Simulation summary

With r2SCAN+rVV10, we obtain for SiCl4(ads) on bare monoclinic-phase WO3(001) (associative (non-dissociative) adsorption at 0.92 nm⁻²) a shortest Cl_ads–W_surf bond distance of 3.09 angstrom and a largest-magnitude change in Si-Cl bond length on adsorption (signed) of 0.025 angstrom. With r2SCAN with HSE06 band edges + a polaron self-interaction correction, we obtain for interstitial Al in rhombohedral BaTiO3 (space group R3m) (remark: a lower state may be missing; the host's gap is unsure) a (3+/2+) CTL above the VBM of 3.39 eV and a (3+/2+) CTL below the CBM of 0.56 eV. Calculations on the etch step *Ru + *Cl → RuCl(g) (the Ru is an adatom, and takes Cl from the terrace) on Ru(0001) with a terrace Cl density of 1.0 per nm² (A = 1.01 nm² per surface cell) with r2SCAN+rVV10 (remark: not checked against measurements; a structure isn't fully relaxed) yield an energy barrier of 0.47 eV and a reverse barrier height referenced to the adsorbed products of 0.10 eV. Calculations on monoclinic P21/c HfO2 co-doped with Y (3.12%) and Nb (3.12%) on the cation sublattice (fully relaxed, single Hf30YNbO64 SQS) with r2SCAN+rVV10 yield an effective number of nearest neighbors of Y of 6.8, a mean bond distance of Y to its bonded neighbours of 2.246 angstrom, an effective number of nearest neighbors of Hf of 6.7, a mean bond distance of Hf to its bonded neighbours of 2.126 angstrom, an effective number of nearest neighbors of Nb of 6.4 and a mean bond distance of Nb to its bonded neighbours of 2.043 angstrom. With r²SCAN, we obtain for an In atom (bonded to 5 O; 3.59 Å from the defect) at interstitial H (charge -1; as a hydroxyl; nearest metals Zn at 2.3 Å, Zn at 2.5 Å, Zn at 2.6 Å, In at 2.9 Å and Zn at 2.9 Å) in amorphous In-Ga-Zn-O (In:Ga:Zn = 1:1:2) (remark: not checked against measurements; a learned potential made the glass; it may ionize in a larger cell; metals trap two of the electrons, and in HSE06 such forms are almost never as stable as charge +1; includes a lasting rearrangement of the glass; without the cell's charged background, about 0.2 eV higher per unit of positive charge; with the core hole its sign may differ) an initial-state In 1s core-level binding energy shift relative to the In average in the defect-free film of 0.34 eV and an In 1s BE shift (initial state only, same atom, defective minus pristine) of -0.14 eV. Calculations on the 180° domain boundary on (11-20) in wurtzite Al0.917Gd0.083N (armchair-type inversion domain boundary, one disorder realization with 240 sites) with PBEsol on r2SCAN+rVV10 geometries (remark: not checked against measurements) yield a γ_DW of 239 mJ/m² and a mean DW migration barrier, planar wall, per step of 252 mJ/m². Calculations on the reaction O-HfBr3* + H2O → O-HfBr2(OH)* + HBr (co-reactant's ligand exchange; following O-H* + HfBr4 → O-HfBr3* + HBr; the grafted Hf is bonded to one O and one OH of the surface) on hydroxylated α-cristobalite SiO2(101) with 4.9 single silanols per nm² (lateral cell area of 1.63 nm²) with rev-vdW-DF2//r2SCAN+rVV10 (remark: r2SCAN+rVV10 missed its lab check on barriers) yield a surface reaction barrier from the adsorbed reactant, E_act of 0.95 eV, an apparent barrier referenced to separated reactants of 0.04 eV, an E_b,rev referenced to the adsorbed products of 0.02 eV and an effective energy barrier including the desorption step (largest climb from any state to any later state) of 1.10 eV. Calculations on the reaction O-H* + Mo(PhEt)2 → O-Mo(PhEt)(PhEt·H)* (Mo(PhEt)2 = bis(ethylbenzene)molybdenum) at a full inhibitor layer of bis(dimethylamino)dimethylsilane (bound by SiMe2(NMe2)2 + H* → SiC4H12N* + C2H7N; 1.8 per nm²) on a-Al2O3 with a surface OH coverage of 7.2 per nm² (slab cell with a surface area of 1.11 nm²) with r2SCAN+rVV10 (remark: not checked against measurements; a spectator ligand has slipped on or left its metal; an unconfirmed saddle; one patch of a glass that a learned potential made; the slab has a lower form) yield a transition-state energy referenced to the reactants at infinite separation of 2.38 eV and a shift of the transition-state energy by the inhibitor, inhibited less uninhibited surface, each at its best site of 2.11 eV.